| formula | space group | system | measured | method | remark | result |
|---|---|---|---|---|---|---|
| orthorhombic Ba3SrZr2S4Te4 | Amm2 | - | - | DFT-HSE06 | - | mean Sr–neighbor distance (9 nearest neighbors) 3.475 Å |
| tetragonal ThIrSi3 | I4mm | (100) surface, 4.2 Å thick | bulk ThIrSi3 (tI10, I4mm): band gap 0 eV (a metal, no gap) | DFT-r2SCAN | - | computed band gap Eg 0.00 eV |
| monoclinic Cd2HgSeTe2 | Cm | - | - | Stillinger-Weber (force field) | without LO-TO splitting | highest phonon wavenumber at q = 0 (without LO–TO splitting) 233 cm⁻¹ |
| tetragonal Rh2Pt | I4/mmm | (100) surface, 5.4 Å thick | - | r2SCAN+SOC | doubtful | D(E) averaged from about 0.2 eV below to about 0.2 eV above EF 1.906 states/eV per atom |
| rhombohedral Mg3Pd4Sb | R-3m | neutral Mg monovacancy (VMg) (8-fold site), simulation box of 32 atoms | - | DFT-r2SCAN | - | D(E) averaged from about 0.4 eV below to about 0.4 eV above EF 0.317 states/eV per atom |
| tetragonal BeGeSb2 | I-42d | (110) surface, 6.2 Å thick | - | DFT-HSE06 | doubtful: the run may have ended in a false, metastable or unconverged electronic or spin state | work function Φ 4.94 eV |
| orthorhombic TiCoGe | Pnma | - | - | DFT-PBEsol | - | bulk elastic modulus 180 GPa |
| tetragonal ordered Hf0.8Zr0.2C | I4/mmm | (110) surface, 4.6 Å thick | - | HSE12s | - | computed band gap Eg 0.00 eV |
| orthorhombic ZrTiN | Pmmn | - | - | DFT-PBEsol | - | V/N 14.1 Å3/atom |
| FeCoSi | P-62m | (10-10) surface, 5.1 Å film | - | PBEsol+DMFT | - | largest long-lived d-shell local moment in the paramagnetic state 1.999 μ_B; max. d-shell μ_inst 2.380 μ_B; QP mass enhancement 3.260 |
| Sc6GeSe2S3 | C2/m | (010) surface, 5.6 Å film | - | DFT-HSE06 | - | D(E) averaged from about 0.2 eV below to about 0.2 eV above EF 0.310 states/eV per atom |
| CsCl-type RuAl | - | Sb-for-Al substitution (SbAl), 6.25% Sb doping | - | DFT-PBEsol | - | D(E) averaged from about 0.4 eV below to about 0.4 eV above EF 0.713 states/eV per atom |
| GeGaF5 | C2/c | - | - | AM05 | doubtful: it includes the strain energy of another functional's geometry | formation energy per atom -2.48 eV atom⁻¹ |
| Hf4In2BN | P-3m1 | (10-10) surface, 11.5 Å film | - | PET-MAD-S 1.6 (machine-learned potential) | - | surface energy 2.35 J/m2 |
| tetragonal Sc5PtIn4 | P4/mmm | (110) surface, 9.2 Å thick | - | HSE12s | - | computed band gap Eg 0.00 eV |
| infinite-layer SrCuO2 | P4/mmm | Sc-for-Sr substitution (ScSr), 1 in every 8 substituted | - | DFT-r2SCAN | - | lattice parameter a 3.904 Å; lattice parameter c 3.356 Å; ⟨dNN⟩ (dopant site, 8-fold coordination) 2.344 Å; relative variation of the volume per atom -2.802 % |
| tetragonal Y5PtZn4 | P4/mmm | (110) surface, 5.0 Å thick | - | DFT (LDA) | - | D(E) averaged from about 0.2 eV below to about 0.2 eV above EF 1.254 states/eV per atom |
| tetragonal Fe3Pt2Pd | P4/mmm | (110) surface, 7.6 Å thick | - | PBEsol+SOC | - | net magnetization 1.66 μB/atom |
| trigonal Hf5TiC2N4 | P-3m1 | neutral Hf monovacancy (VHf) (site 1 of 3), simulation box of 36 atoms | - | DFT-HSE06 | - | D(E) averaged from about 0.4 eV below to about 0.4 eV above EF 0.173 states/eV per atom |
| BaPt2Au3 | P6/mmm | neutral Pt vacancy, 36-atom cell, from the pure elements | - | AM05 | doubtful: it includes the strain energy of another functional's geometry | energy of formation 0.65 eV |
| CaPtAl | Pnma | - | - | DFT-PBEsol | - | D(E) averaged from about 0.4 eV below to about 0.4 eV above EF 0.510 states/eV per atom |
| Al2B5N7 | C2 | - | - | GFN1-xTB (tight binding) | - | GH 175.4 GPa; E_VRH 430.5 GPa; Poisson's ratio νH in the Hill approximation 0.227; empirically estimated Vickers hardness 26.49 GPa |
| Cu2InAlO4 | Pmma | Ag substituting for Cu (site 1 of 2), 1 in 8 | - | mBEEF | - | computed largest gap near EF 1.207 eV; computed HOMO-LUMO gap 1.207 eV |
| monoclinic HfTi3Ge2Si6 | C2 | Al-for-Ge substitution (AlGe) (10-fold site), 1 in every 6 substituted | - | r2SCAN+SOC | - | D(E) averaged from about 0.4 eV below to about 0.4 eV above EF 0.351 states/eV per atom |
| ordered Cd0.5Hg0.5S | - | (100) surface slab, film thickness ~10 Å, {110}-oriented with respect to the parent cubic axes, Se in place of the outermost S | - | DFT-PBEsol | - | mean nearest-neighbor separation 2.512 Å; vertical distance between the top and bottom atoms 8.993 Å; nearest-neighbor distance between a substituted site and the rest of the film 2.551 Å |
| rhombohedral ZrCo3B2 | R-3m | Nb-for-Zr substitution (NbZr) (site 1 of 2), 1 in every 6 substituted | - | DFT-r2SCAN | - | lattice parameter a 8.351 Å; lattice parameter c 8.904 Å; ⟨dNN⟩ (dopant site, 20-fold coordination) 2.886 Å; relative variation of the volume per atom -0.855 % |
| orthorhombic Hf2Ti2NiPd | Pmn21 | - | - | AM05 | doubtful: it includes the strain energy of another functional's geometry | formation energy per atom -0.34 eV atom⁻¹ |
| monoclinic LuVO4 | P2/c | (001) surface, 5.1 Å thick | - | DFT-HSE06 | - | electron affinity χ 4.03 eV |
| WCr2 | P63/mmc | - | - | PET-OMat-S (machine-learned potential) | - | bulk elastic modulus 240 GPa |
| monoclinic HfTiMo2N4 | C2/m | (010) surface, 7.2 Å thick | - | PET-OMat-S (machine-learned potential) | - | surface energy 1.88 J/m2 |
| BaCuAs | P63/mmc | neutral Ba vacancy, 24-atom cell, from the pure elements | - | r2SCAN+SOC | doubtful: it includes the strain energy of another functional's geometry | energy of formation 3.82 eV |
| trigonal Sc3Ir3Ge2Si | P31m | neutral Sc-on-Ir antisite (ScIr), simulation box of 27 atoms | - | optB88-vdW | - | D(E) averaged from about 0.4 eV below to about 0.4 eV above EF 0.327 states/eV per atom |